Computed values

When the gas-phase ion-pair formation e⁻ + Se(OEt)2 → Se(OEt)⁻ + OEt⁺ (rearranged) + e⁻ is calculated with r2SCAN-D4//ωB97X-D3(BJ) (remark: not checked against measurements), the thermochemical threshold energy at 0 K is 6.90 eV. We ran r2SCAN-D4//ωB97X-D3(BJ) on the gas-phase dissociative ionization e⁻ + WO2Me2 → W(O)Me2⁺ + O + 2 e⁻ (remark: not checked against measurements) and found that its thermochemical threshold energy at 0 K is 15.09 eV. We ran r2SCAN-D4//ωB97X-D3(BJ) on ion-pair production in the gas phase (e + Zr(O)H → ZrH⁺ + O⁻ + e) (remark: not checked against measurements) and found that its thermochemical threshold energy at 0 K is 13.19 eV. We ran PBE0-D3(BJ)//ωB97X-D3(BJ) on H-atom loss on electron ionization of gaseous BH(NH3) (products: B(NH3)⁺ + H + 2 e⁻) (remark: not checked against measurements; a ground state's spin is unsure) and found that its thermochemical threshold energy at 0 K is 9.55 eV. When the gas-phase dissociative ionization e⁻ + RuH(CO)2 → RuH(CO)⁺ + CO + 2 e⁻ is calculated with B2GP-PLYP-D3(BJ)//ωB97X-D3(BJ) (remark: not checked against measurements), the thermochemical threshold energy at 0 K is 9.87 eV. When electron-impact dissociative attachment of Al(SiH3)Cl gas forming Al(SiH3) and Cl⁻ is calculated with CCSD(T)//ωB97X-D3(BJ) (remark: not checked against measurements), the thermochemical threshold energy at 0 K is 0.20 eV. When the gas-phase dissociative electron attachment e⁻ + SnMe3(tBu) → SnMe3⁻ + tBu is calculated with ωB97M-V//ωB97X-D3(BJ) (remark: not checked against measurements), the thermochemical threshold energy at 0 K is 1.03 eV. When the gas-phase dissociative ionization e⁻ + BHMe2 → BMe2 + H⁺ + 2 e⁻ is calculated with ωB97M-V//ωB97X-D3(BJ) (remark: not checked against measurements), the thermochemical threshold energy at 0 K is 17.91 eV. We ran PBE0-D3(BJ)//ωB97X-D3(BJ) on the gas-phase dissociative ionization e⁻ + HfFCl2 → HfFCl + Cl⁺ + 2 e⁻ (remark: not checked against measurements) and found that its thermochemical threshold energy at 0 K is 18.23 eV. When the gas-phase dissociative ionization e⁻ + HfCl2(OiPr) → HfCl2⁺ + OiPr + 2 e⁻ is calculated with PBE0-D3(BJ)//ωB97X-D3(BJ) (remark: not checked against measurements), the thermochemical threshold energy at 0 K is 12.69 eV. When the gas-phase dissociative ionization e⁻ + GeMe2(OMe) → GeMe(OMe)⁺ + CH3 + 2 e⁻ is calculated with r2SCAN-D4//ωB97X-D3(BJ) (remark: not checked against measurements), the thermochemical threshold energy at 0 K is 9.58 eV. When dissociative electron capture by In(SH)2 in the gas phase giving In(SH) + SH⁻ is calculated with r2SCAN-D4//ωB97X-D3(BJ) (remark: not checked against measurements), the thermochemical threshold energy at 0 K is -0.67 eV. We ran CCSD(T)//ωB97X-D3(BJ) on the gas-phase dissociative electron attachment e⁻ + AlF(OH)2 → AlF(OH)⁻ + OH (remark: not checked against measurements) and found that its thermochemical threshold energy at 0 K is 3.83 eV. When the gas-phase dissociative ionization e⁻ + Si(OtBu)2 → Si(OtBu)⁺ + OtBu + 2 e⁻ is calculated with r2SCAN-D4//ωB97X-D3(BJ) (remark: not checked against measurements), the thermochemical threshold energy at 0 K is 10.54 eV. We ran B2GP-PLYP-D3(BJ)//ωB97X-D3(BJ) on the gas-phase dissociative electron attachment e⁻ + SnMe3(dmae) → SnMe2(dmae)⁻ (rearranged) + CH3 (dmae: 2-dimethylaminoethoxo) (remark: not checked against measurements) and found that its thermochemical threshold energy at 0 K is 0.99 eV. We ran r2SCAN-D4//ωB97X-D3(BJ) on the gas-phase dissociative electron attachment e⁻ + PH2Et → PHEt⁻ + H (remark: not checked against measurements) and found that its thermochemical threshold energy at 0 K is 2.44 eV.